Calculated properties

| crystal | case | theory | remark | orders of magnitude by which uptake on Mo(110) is faster than on Si3N4 at 250 °C |
|---|---|---|---|---|
| clean Mo(110) vs. a-Si3N4, σ(NH2) = 4.3 nm⁻², σ(NH) = 4.3 nm⁻² | initial uptake of MoCl5 after the inhibitor tris(dimethylamino)(methyl)silane (100 Pa; a full layer wherever it stays), 10 Pa precursor partial pressure | transition-state theory on optB88-vdW//r2SCAN+rVV10 (no better than guessing on published processes) | r2SCAN+rVV10 missed its lab check on sticking probabilities; first steps on ideal surfaces, not a film's selectivity; one patch of a glass that a learned potential made; the slab has a lower form; this approach missed its lab check on selectivity; uptake on Mo(110) may be too high; uptake on Si3N4 may be too high | 0.0 |